Computed values

## Si(100)-(2×1), with one H on each dimer atom, band of the skeletal bend at CH bonded to two C (the lower in wavenumber of 2 such; one mode per cell) at the reacting site after the step Si-H* + CoCp2 → Si-C5H5* + CoH(C5H5), 1.2 nm² cell
rev-vdW-DF2 results
remark: not checked against measurements; the product may have lower forms
IR band intensity per simulation cell (electric field along the surface normal): 0.1 km/mol

## (101) surface of α-cristobalite SiO<sub>2</sub> with 4.9 Q³ silanols/nm², band of the symmetric C-H stretch of CH3 bonded to C (6 modes per cell) at the reacting site after the step O-H* + Hf(OiPr)4 → O-Hf(OiPr)3* + iPrOH, simulation cell of 1.6 nm²
GGA-PBEsol results
remark: not checked against measurements; another conformer than in r2SCAN+rVV10; the product may have lower forms
IR band intensity per simulation cell (electric field along the surface normal): 17 km/mol